Compound & Space group & System & Method & Remark & Result \\
\hline
ordered In$_{0.5}$Al$_{0.5}$P & P-4m2, no. 115 & palladium substituting for indium, with the pure elements as reservoirs & rev-vdW-DF2 with HSE06 band edges & not checked against measurements & midgap formation energy 1.47 eV; favored charge state for the Fermi level at the gap center -1 e \\
luzonite Ga$_{0.75}$Al$_{0.25}$As & P-43m, no. 215 & germanium substituting for arsenic, an ordered alloy, with the pure elements as reservoirs & HSE06 & not checked against measurements & midgap formation energy 1.26 eV; favored charge state for the Fermi level at the gap center -1 e; formation energy at the VBM for charge state 0 1.81 eV; formation energy at the VBM for charge state -1 2.10 eV \\
3R-MoS2 & R3m & interstitial Au, with the pure elements as reservoirs & r2SCAN+rVV10 with HSE06 band edges & a lower state may be missing; not checked against measurements & midgap formation energy 2.65 eV; favored charge state for the Fermi level at the gap center 1 e \\
Aurivillius-phase SBT & Cmc2$_{1}$, no. 36 & magnesium in an interstitial position, with the pure elements as reservoirs & HSE06 & a lower state may be missing; not checked against measurements & midgap formation energy -2.87 eV; favored charge state for the Fermi level at the gap center 2 e; formation energy at the VBM for charge state +2 -6.63 eV; formation energy at the VBM for charge state 0 0.59 eV \\
GaAl3P4 & P-43m & Ge on P's site, an ordered alloy, with the pure elements as reservoirs & HSE06 & not checked against measurements & midgap formation energy 2.24 eV; favored charge state for the Fermi level at the gap center -1 e; formation energy at the VBM for charge state +1 2.43 eV; formation energy at the VBM for charge state 0 2.66 eV; formation energy at the VBM for charge state -1 3.39 eV \\
zinc-blende cadmium(II) telluride & F-43m, no. 216 & chlorine in an interstitial position, with the pure elements as reservoirs & rev-vdW-DF2 with HSE06 band edges & a lower state may be missing; not checked against measurements & midgap formation energy 0.09 eV; favored charge state for the Fermi level at the gap center -1 e \\
ordered AlSb$_{0.5}$As$_{0.5}$ & P-4m2, no. 115 & ruthenium substituting for aluminum, an ordered alloy, with the pure elements as reservoirs & r2SCAN+rVV10 with HSE06 band edges & not checked against measurements & midgap formation energy 2.49 eV; favored charge state for the Fermi level at the gap center 0.00 e \\
ordered AlSb$_{0.125}$As$_{0.875}$ & F-43m, no. 216 & sulfur substituting for arsenic, an ordered alloy, on the 24g site with 4 Al neighbours at a mean 2.47 Å, with the pure elements as reservoirs & r2SCAN with HSE06 band edges & not checked against measurements & midgap formation energy -0.52 eV; favored charge state for the Fermi level at the gap center 1 e \\
cuprite dicopper oxide & - & vanadium substituting for copper, with the pure elements as reservoirs & rev-vdW-DF2 with HSE06 band edges & not checked against measurements & midgap formation energy 0.14 eV; favored charge state for the Fermi level at the gap center 1 e \\
Mg3CdTe4 & P-43m & Ru on Mg's site, an ordered alloy, with the pure elements as reservoirs & rev-vdW-DF2 with HSE06 band edges & not checked against measurements & midgap formation energy 4.53 eV; favored charge state for the Fermi level at the gap center 1 e \\
zinc-blende indium(III) antimonide & F-43m, no. 216 & rhenium substituting for indium, with the pure elements as reservoirs & HSE06 & an unsure finite-size correction; a hybrid suits this metal reservoir poorly; not checked against measurements & midgap formation energy 3.54 eV; favored charge state for the Fermi level at the gap center 0.00 e; formation energy at the VBM for charge state +1 3.51 eV; formation energy at the VBM for charge state 0 3.54 eV \\
ordered Ga$_{0.125}$Al$_{0.875}$N & Cm, no. 8 & gold substituting for aluminum, an ordered alloy, on the 2a site with 4 N neighbours at a mean 1.90 Å, with the pure elements as reservoirs & rev-vdW-DF2 with HSE06 band edges & not checked against measurements & midgap formation energy 7.78 eV; favored charge state for the Fermi level at the gap center -1 e \\
ordered Sc$_{0.125}$Al$_{0.875}$N & Cm, no. 8 & gadolinium substituting for aluminum, an ordered alloy, on the 2a site with 4 N neighbours at a mean 1.91 Å, with the pure elements as reservoirs & rev-vdW-DF2 with HSE06 band edges & not converged with the cell's size; the guest's 4f shell is frozen; not checked against measurements & midgap formation energy 1.49 eV; favored charge state for the Fermi level at the gap center 0.00 e \\
Al7BN8 & Cm & Er on Al's site, an ordered alloy, on the 4b site with 4 N neighbours at a mean 1.90 Å, with the pure elements as reservoirs & rev-vdW-DF2 with HSE06 band edges & not converged with the cell's size; the guest's 4f shell is frozen; not checked against measurements & midgap formation energy 1.39 eV; favored charge state for the Fermi level at the gap center 0.00 e \\
ferroelectric LiNbO3 & R3c & Mn on Li's site, with the pure elements as reservoirs & r2SCAN with HSE06 band edges & not checked against measurements & midgap formation energy -0.75 eV; favored charge state for the Fermi level at the gap center 3 e \\
cristobalite-like GeSe2 & I-42d & Ru on Ge's site, with the pure elements as reservoirs & r2SCAN+rVV10 with HSE06 band edges & not checked against measurements & midgap formation energy 1.45 eV; favored charge state for the Fermi level at the gap center 0.00 e \\
zinc-blende CdS & F-43m & interstitial Pd, with the pure elements as reservoirs & HSE06 & a lower state may be missing; a hybrid suits this metal reservoir poorly; not checked against measurements & midgap formation energy 1.04 eV; favored charge state for the Fermi level at the gap center 0.00 e; formation energy at the VBM for charge state +2 0.07 eV; formation energy at the VBM for charge state +1 0.10 eV; formation energy at the VBM for charge state 0 1.04 eV \\
MgZnO2 & Pmc21 & Ag on Zn's site, an ordered alloy, with the pure elements as reservoirs & HSE06 & not checked against measurements & midgap formation energy 4.46 eV; favored charge state for the Fermi level at the gap center -1 e; formation energy at the VBM for charge state +1 3.99 eV; formation energy at the VBM for charge state 0 4.63 eV; formation energy at the VBM for charge state -1 6.39 eV \\
ordered Ga$_{0.75}$Al$_{0.25}$P & P-43m, no. 215 & arsenic substituting for gallium, an ordered alloy, with the pure elements as reservoirs & rev-vdW-DF2 with HSE06 band edges & not checked against measurements & midgap formation energy 2.44 eV; favored charge state for the Fermi level at the gap center 0.00 e \\